Computed values

unmodified cobalt (0001), ordered monolayer of the alcohol C8H18O (R-OH → RO* + ½ H2, R = octyl), 5.44 molecules per nm², 2 per cell by r2SCAN+rVV10 on rev-vdW-DF2 geometries (remark: not checked against measurements; uncertain by about 0.2 μB) => adsorption-induced change in the spin magnetic moment of the ferromagnetic slab 0.3 μB per molecule